Relaxed structures from a DFT study of an N vacancy near the interface of Si3N4 on the polar faces of GaN

They can include metastable forms and reference structures, such as a clean host or a free molecule. Learned potentials proposed many of the starting structures, and made any amorphous part.

A periodic cell (Ga150H42N291Si100, charge +3), relaxed in HSE06:
583
Lattice="11.0371 11.4701 0 -11.9201 11.4701 0 -0.2932 -0.2245 23.9293" pbc="T T T"
H -4.211 10.283 0.018
N -1.729 12.675 0.427
N -1.29 1.244 0.478
N -0.378 18.076 0.545
N 0.014 6.594 0.591
N -2.297 4.401 0.703
N -2.711 15.858 0.683
N 5.675 16.414 0.739
N -0.921 9.617 0.802
N -7.156 11.073 0.782
N -4.908 13.424 0.81
N 6.592 13.42 0.781
N 3.432 14.143 0.806
N 0.343 15.018 0.849
N -5.767 16.438 0.768
N 1.743 20.312 0.842
N -1.354 21.094 0.797
N 0.778 3.552 0.875
N 3.068 5.764 0.887
N -3.173 7.345 0.931
N -6.202 8.061 0.897
N 5.28 8.069 0.911
N 2.184 8.843 0.869
N 7.452 10.383 0.881
N 4.357 11.131 0.894
N -10.215 11.893 0.859
N 1.298 11.88 0.859
N -8.06 14.171 0.854
N 2.631 17.227 0.862
N -3.585 18.808 0.908
N -4.046 10.391 1.006
Ga -2.233 10.953 1.323
Ga 9.263 10.955 1.324
Ga -3.166 13.953 1.258
Ga 8.322 13.972 1.281
Ga 0.436 1.668 1.402
Ga 4.768 6.252 1.421
Ga 1.79 7.01 1.388
Ga -1.347 7.827 1.38
Ga 0.858 10.164 1.414
Ga -0.015 13.122 1.36
Ga -6.207 14.629 1.424
Ga 5.28 14.61 1.416
Ga -0.95 16.329 1.429
Ga 4.317 17.72 1.421
Ga 1.365 18.487 1.379
Ga -1.754 19.3 1.355
Ga 0.422 21.642 1.401
Ga 2.606 4.073 1.489
Ga -0.524 4.853 1.456
Ga -3.644 5.554 1.458
Ga 7.022 8.61 1.519
Ga -7.547 9.325 1.502
Ga 3.935 9.306 1.531
Ga -5.371 11.731 1.453
Ga 6.175 11.733 1.463
Ga -8.527 12.357 1.469
Ga 2.165 15.54 1.462
Ga -4.053 17.013 1.466
Ga -4.473 8.608 1.565
Ga 2.937 12.393 1.551
N -1.369 7.838 3.329
N -2.249 10.931 3.298
N 9.23 10.93 3.292
N -0.071 13.196 3.333
N -3.108 13.968 3.269
N 8.365 13.968 3.28
N -0.939 16.292 3.342
N -1.8 19.306 3.309
N 0.368 1.731 3.361
N 2.582 3.993 3.424
N -0.507 4.819 3.364
N -3.604 5.539 3.375
N 4.829 6.309 3.389
N 1.699 7.081 3.367
N 7.024 8.612 3.428
N -7.559 9.355 3.416
N 3.923 9.36 3.439
N 0.825 10.117 3.379
N -5.376 11.659 3.402
N 6.128 11.651 3.397
N -8.434 12.409 3.413
N -6.253 14.723 3.376
N 5.227 14.712 3.364
N 2.147 15.457 3.4
N -4.03 17.012 3.379
N 4.382 17.774 3.384
N 1.263 18.548 3.355
N 0.386 21.586 3.37
N -4.471 8.606 3.465
N 3.046 12.417 3.458
Ga 0.815 3.501 4.016
Ga -2.266 4.263 3.995
Ga 3.038 5.799 3.991
Ga -0.046 6.593 4.029
Ga -3.128 7.327 4.021
Ga 2.131 8.852 4.038
Ga -0.943 9.641 3.985
Ga -4.015 10.421 4.009
Ga 7.48 10.409 4.018
Ga -10.223 11.91 4.003
Ga 1.243 11.91 4.015
Ga -1.819 12.7 3.993
Ga 9.661 12.698 4.003
Ga -4.896 13.458 3.962
Ga 6.588 13.455 3.974
Ga -8.005 14.195 4.038
Ga 0.374 14.968 3.997
Ga -2.697 15.73 3.988
Ga -5.805 16.492 4.024
Ga 5.667 16.489 4.024
Ga 2.591 17.267 3.987
Ga -0.482 18.062 4.021
Ga -3.557 18.799 4.011
Ga 1.691 20.324 4.027
Ga -1.375 21.107 3.979
Ga -6.243 8.075 4.06
Ga 5.254 8.074 4.055
Ga -7.123 11.149 4.061
Ga 4.373 11.147 4.068
Ga 3.476 14.208 4.054
N -2.264 4.269 5.94
N -0.947 9.646 5.94
N -4.906 13.454 5.932
N 6.571 13.451 5.936
N -2.7 15.743 5.935
N 2.581 17.271 5.947
N -1.387 21.113 5.937
N -1.382 1.218 5.962
N 0.814 3.505 5.965
N 3.029 5.801 5.952
N -0.064 6.578 5.97
N -3.136 7.338 5.957
N -6.251 8.09 5.991
N 5.242 8.092 5.988
N -9.346 8.871 5.972
N 2.136 8.872 5.982
N -4.021 10.411 5.958
N 7.465 10.407 5.962
N -7.131 11.155 6.001
N 4.357 11.158 6.006
N -10.227 11.922 5.97
N 1.251 11.926 5.976
N -1.822 12.693 5.955
N -8.011 14.208 5.984
N 3.468 14.214 5.992
N 0.372 14.977 5.951
N -5.796 16.498 5.962
N 5.675 16.495 5.962
N -0.504 18.05 5.963
N -3.571 18.812 5.95
Ga 0.385 1.726 6.63
Ga -2.71 2.487 6.592
Ga 2.583 4.018 6.6
Ga -0.498 4.782 6.591
Ga -3.593 5.549 6.564
Ga 4.793 6.295 6.594
Ga 1.716 7.077 6.591
Ga -1.378 7.875 6.595
Ga -4.474 8.622 6.571
Ga 7.016 8.619 6.58
Ga -7.583 9.368 6.61
Ga 3.908 9.365 6.607
Ga -10.666 10.147 6.625
Ga 0.81 10.148 6.622
Ga -2.262 10.912 6.607
Ga 9.225 10.906 6.617
Ga -5.357 11.677 6.596
Ga 6.132 11.673 6.605
Ga -8.469 12.432 6.625
Ga 3.013 12.432 6.621
Ga -0.061 13.203 6.625
Ga -3.154 13.962 6.585
Ga -6.24 14.711 6.594
Ga 5.24 14.71 6.599
Ga 2.136 15.493 6.602
Ga -0.937 16.258 6.591
Ga -4.031 17.023 6.565
Ga 4.343 17.767 6.595
Ga 1.271 18.554 6.595
Ga -1.814 19.345 6.602
N -2.723 2.493 8.544
N -0.493 4.785 8.541
N -3.6 5.565 8.498
N -6.696 6.292 8.541
N 4.791 6.288 8.54
N 1.713 7.083 8.533
N -1.378 7.907 8.542
N -4.487 8.629 8.513
N 7.003 8.63 8.521
N -7.595 9.361 8.549
N -3.165 13.974 8.539
N -6.254 14.712 8.546
N 5.227 14.705 8.549
N -0.933 16.268 8.544
N -4.043 17.044 8.503
N 1.266 18.564 8.537
N 0.387 1.727 8.603
N 2.576 4.018 8.557
N 3.901 9.358 8.55
N -10.666 10.151 8.598
N 0.813 10.155 8.594
N -2.269 10.916 8.567
N 9.216 10.91 8.578
N -5.377 11.668 8.556
N 6.113 11.665 8.565
N -8.478 12.44 8.58
N 3.008 12.439 8.579
N -0.056 13.204 8.598
N 2.13 15.491 8.56
N -1.815 19.377 8.553
Ga -2.279 4.297 9.123
Ga -5.354 5.022 9.141
Ga -0.067 6.598 9.114
Ga -3.151 7.357 9.111
Ga -6.251 8.09 9.125
Ga 5.245 8.076 9.126
Ga -2.721 15.779 9.126
Ga -0.502 18.078 9.145
Ga -3.584 18.828 9.129
Ga -1.392 1.228 9.198
Ga 0.832 3.515 9.235
Ga 3.019 5.796 9.183
Ga -9.351 8.863 9.223
Ga 2.134 8.858 9.187
Ga -4.043 10.4 9.174
Ga 7.447 10.396 9.189
Ga -7.164 11.144 9.167
Ga 4.327 11.145 9.162
Ga -1.841 12.705 9.187
Ga 6.552 13.447 9.195
Ga -4.932 13.451 9.183
Ga -8.024 14.223 9.212
Ga 3.454 14.228 9.204
Ga 0.382 14.993 9.233
Ga -5.792 16.49 9.158
Ga 2.563 17.278 9.186
Ga -0.943 9.68 9.264
Ga -10.214 11.915 9.285
Ga 1.264 11.923 9.266
Ga -1.375 21.148 9.286
N -2.292 4.334 11.048
N -0.088 6.632 11.033
N -3.147 7.381 11.028
N -3.581 18.859 11.049
N -1.419 1.246 11.143
N -5.348 4.994 11.088
N 3.007 5.802 11.132
N 5.259 8.041 11.063
N -6.247 8.064 11.061
N 2.143 8.834 11.146
N -4.061 10.398 11.143
N -7.212 11.099 11.105
N 4.285 11.101 11.11
N -1.868 12.727 11.13
N -2.737 15.828 11.054
N -5.785 16.463 11.116
N 2.546 17.285 11.131
N -0.518 18.119 11.071
N 0.821 3.534 11.234
N -9.349 8.841 11.187
N 7.43 10.397 11.164
N -4.939 13.434 11.152
N 6.542 13.429 11.171
N -8.032 14.235 11.172
N 3.447 14.238 11.171
N 0.367 15.011 11.231
N -0.938 9.749 11.303
N -10.204 11.905 11.277
N 1.283 11.919 11.271
N -1.372 21.216 11.329
Ga -0.532 4.865 11.635
Ga -2.71 2.563 11.701
Ga -3.618 5.622 11.691
Ga -6.692 6.27 11.659
Ga 4.792 6.256 11.707
Ga 1.652 7.039 11.733
Ga -1.403 7.9 11.716
Ga -4.495 8.593 11.684
Ga 6.997 8.595 11.713
Ga -7.562 9.291 11.739
Ga 3.939 9.278 11.679
Ga -5.454 11.628 11.703
Ga 6.043 11.62 11.727
Ga -3.165 14.051 11.683
Ga -0.979 16.352 11.651
Ga -4.061 17.111 11.723
Ga -2.372 11.013 11.838
Ga -8.427 12.443 11.843
Ga 3.066 12.447 11.812
Ga -0.106 13.2 11.833
Ga -6.26 14.695 11.769
Ga 5.225 14.708 11.757
Ga 1.218 18.531 11.819
Ga -1.844 19.378 11.757
Ga 0.349 1.721 11.851
Ga 2.594 4.057 11.914
Ga 0.914 10.111 11.924
Ga 9.128 11.003 11.852
Ga 2.139 15.539 11.888
Ga -10.562 10.115 12.013
H 0.208 1.526 13.397
H -0.26 13.011 13.38
N -6.493 6.13 13.549
N -5.86 11.45 13.531
H -8.101 12.626 13.457
H 3.5 12.652 13.468
N -3.043 14.462 13.536
N -2.535 2.948 13.556
N -0.698 5.191 13.573
N -3.42 5.758 13.607
N 4.993 6.113 13.621
N -1.507 7.803 13.619
N -4.522 8.279 13.575
N 6.97 8.331 13.625
N 5.648 11.419 13.568
N -1.164 16.691 13.592
N 1.368 7.12 13.654
N -7.459 8.695 13.742
N 4.069 8.684 13.661
N -3.87 17.293 13.653
N 0.925 18.611 13.749
N -1.956 19.319 13.67
N 2.927 4.281 13.802
N 5.111 14.638 13.848
N 2.465 15.769 13.767
N 1.578 9.82 13.905
N -2.954 11.498 13.904
N -6.378 14.607 13.86
H -0.036 4.524 13.993
H 4.258 9.63 14.023
N -9.959 9.828 13.991
N 8.553 11.483 13.982
H -0.494 16.031 14.003
Si -2.339 4.572 14.066
Si -3.115 7.396 14.113
H -7.249 9.632 14.116
H -5.409 14.837 14.098
H 6.074 14.891 14.087
Si -2.814 16.074 14.079
Si -0.235 6.821 14.23
Si -6.019 7.627 14.167
Si 5.497 7.62 14.193
Si -3.549 18.925 14.196
Si 2.392 8.31 14.289
Si 4.067 16.165 14.287
Si -0.693 18.323 14.274
H -2.21 11.011 14.442
H -0.03 14.175 14.411
Si -7.387 16.111 14.353
H 0.418 2.643 14.476
H 9.294 10.981 14.517
Si -6.405 12.785 14.531
Si 5.073 12.799 14.487
Si 1.906 19.822 14.486
Si -4.567 11.185 14.604
Si 6.934 11.193 14.661
Si -3.163 13.21 14.672
Si 8.368 13.197 14.722
Si 0.831 10.633 15.126
N 0.524 3.397 15.159
N 0.093 14.869 15.153
Si 1.714 15.397 15.241
Si 2.144 3.906 15.261
Si -10.644 10.593 15.287
N -4.732 12.847 15.256
N 6.757 12.868 15.264
N 1.066 12.285 15.446
N -0.84 10.685 15.571
N -10.469 12.269 15.565
N -2.283 4.348 15.74
N -2.754 15.82 15.745
N -1.309 22.114 15.725
N -3.063 7.799 15.822
N -1.876 13.336 15.844
N 2.929 14.222 15.794
N -5.826 7.648 15.882
N 5.708 7.677 15.922
N -4.917 10.166 15.909
N -7.317 11.921 15.891
N 4.173 11.949 15.923
N -8.603 14.202 15.863
N -3.494 19.373 15.934
N -1.429 1.859 15.964
N -0.372 6.791 15.994
N 2.867 7.99 15.962
N 4.195 16.385 16.007
N -0.861 18.258 16.032
N 6.594 10.259 16.059
Si -1.349 14.948 16.142
N -7.244 16.278 16.092
Si -0.878 3.487 16.182
Si -0.586 12.322 16.17
Si 2.548 12.674 16.233
N 2.322 19.502 16.18
Si -0.169 0.799 16.333
H -2.466 5.135 16.342
Si -8.945 12.637 16.293
N 1.921 5.265 16.397
Si -4.473 8.572 16.408
H -2.914 16.599 16.368
N 1.493 16.687 16.427
Si 7.003 8.642 16.55
H 6.14 13.682 16.741
Si -1.698 7.562 16.814
N 1.222 10.035 16.841
Si 4.143 14.888 16.82
Si 4.385 7.823 16.911
Si -7.132 7.927 16.886
Si 2.631 9.313 16.933
N -10.253 10.01 16.931
Si -6.246 10.856 16.89
Si 5.213 10.921 16.937
Si -2.143 19.039 16.932
H -5.547 13.491 17.05
Si -7.41 14.779 16.981
Si 0.039 17.205 17.14
Si 3.404 5.337 17.191
Si 0.492 5.792 17.186
Si -0.446 10.24 17.204
Si 2.991 16.863 17.203
Si -0.864 21.653 17.332
N 4.205 9.552 17.42
N 5.483 14.083 17.439
N -7.267 9.571 17.515
N -0.413 4.239 17.628
Si -9 9.155 17.599
N -0.876 15.668 17.596
N -6.257 13.801 17.72
H -4.618 6.061 17.805
N -1.27 8.935 17.768
N -0.619 11.837 17.882
N -9.356 12.801 17.945
N 2.081 12.782 17.879
H -5.139 17.598 17.98
N -1.7 20.393 17.982
N -0.269 0.264 18.072
N -2.023 6.471 18.082
N 3.996 6.645 18.093
N -4.412 8.751 18.129
N -5.112 11.572 18.141
H 1.232 12.269 18.103
N -2.535 17.873 18.115
N 3.618 18.158 18.099
N 3.477 3.979 18.218
N 3.174 15.418 18.166
N 6.889 8.853 18.303
N 6.057 11.646 18.405
H -9.848 12.039 18.384
H -2.575 2.149 18.523
H -3.154 13.605 18.508
N 0.655 6.843 18.649
N 0.187 18.189 18.57
Si -3.496 6.034 18.759
Si -4.146 10.354 18.839
Si 5.536 13.238 18.913
Si 2.373 14.118 18.876
Si -3.995 17.504 18.901
Si -9.257 14.166 18.962
Si -1.873 15.344 19.034
Si -1.386 3.916 19.081
Si 7.083 10.397 19.081
Si -6.031 12.712 19.14
N -2.309 13.672 19.07
N -1.81 2.224 19.188
N -3.068 4.491 19.343
N -9.378 8.828 19.342
Si -1.581 12.159 19.349
Si -1.3 17.881 19.347
Si -0.876 6.557 19.387
Si -1.42 9.293 19.444
N -2.524 10.681 19.401
N -3.549 15.921 19.39
Si -1.113 0.702 19.531
Si -4.97 8.122 19.704
Si -1.768 20.686 19.682
Si 4.258 6.071 19.784
N 8.878 10.634 19.779
N 3.816 13.451 19.779
Si 3.843 17.762 19.817
N 0.066 10.02 19.928
N -6.948 11.371 19.948
Si 1.17 18.722 19.94
N 1.282 2.974 19.989
Si 6.448 8.171 19.963
Si 1.779 10.207 20.038
N 3.616 10.541 19.983
N 1.165 14.491 20.046
N -0.509 5.008 20.085
N 2.326 8.592 20.123
N -8.1 13.728 20.129
N -0.904 16.351 20.058
N -3.953 6.859 20.23
Si 1.569 7.105 20.179
N -6.466 16.277 20.154
N 4.989 16.372 20.174
N 2.55 5.701 20.338
N 4.867 7.664 20.325
N -6.569 7.912 20.269
N -1.551 7.852 20.311
N -4.829 9.747 20.3
N 6.114 14.07 20.282
N 2.15 17.321 20.255
N -1.895 19.136 20.296
N -5.495 13.876 20.369
N -4.373 18.405 20.361
Si -4.316 4.208 20.455
N -9.778 11.757 20.525
Si -4.784 15.439 20.452
N 6.608 9.792 20.623
Si -9.744 10.034 20.598
H -0.234 10.782 20.556
N 1.674 11.847 20.574
Si 0.794 16.114 20.62
N -0.464 21.34 20.617
Si 1.121 4.574 20.666
Si 3.355 12.021 20.702
Si 4.548 14.781 20.695
Si 3.886 9.018 20.792
Si -6.686 9.73 20.802
Si -8.141 12.165 20.813
Si -6.992 14.756 20.781
Si 1.16 1.573 21.094
N -0.93 12.415 21.062
Si 0.681 13.092 21.077
H -0.809 22.148 21.143
N -0.462 0.932 21.202
Si -2.765 7.399 21.463
Si 8.069 10.205 21.461
Si -3.06 18.81 21.48
H 0.204 8.204 21.625
N 0.323 18.804 21.581
H -0.232 19.657 21.554
N 0.626 7.286 21.691
N -8.323 9.864 21.676
Si -4.21 10.091 21.904
N -3.535 11.742 22.127
N 8.067 11.803 22.14
N -4.13 4.343 22.194
N -4.526 15.723 22.178
N -3.271 20.321 22.229
N -3.276 8.746 22.32
N 4.071 14.958 22.321
N 0.395 16.258 22.321
N 0.754 4.805 22.36
N -1.959 6.025 22.371
N 3.96 9.354 22.447
N -5.934 10.138 22.39
H -4.34 12.3 22.429
N 3.672 12.277 22.378
N -7.364 15.06 22.426
N -2.309 17.448 22.365
H -6.148 6.029 22.536
H 5.527 6.071 22.543
N -7.836 12.384 22.482
Si -2.099 12.704 22.497
N -1.759 14.475 22.523
Si -1.603 1.319 22.583
N 1.699 2.295 22.563
N -1.339 3.059 22.558
N 1.237 13.712 22.58
Si -0.22 6.182 22.727
H 7.242 12.075 22.674
Si -0.538 17.666 22.668
Si -2.92 15.829 22.843
Si -2.519 4.404 22.872
Si 5.303 16.143 22.929
Si -7.408 10.808 22.968
Si 2.979 13.782 23.033
Si -6.103 16.154 22.954
Si 0.404 3.34 23.094
Si -8.468 13.852 23.07
Si -0.039 14.802 23.067
Si 3.889 10.796 23.155
H -1.285 9.374 23.713
H -1.735 20.839 23.706
H -6.46 7.895 23.809
H 4.91 7.949 23.825
H 1.986 8.606 23.783
H 7.15 10.05 23.801
H -3.913 18.649 23.825
H 1.506 20.086 23.751
H -3.508 7.278 23.852
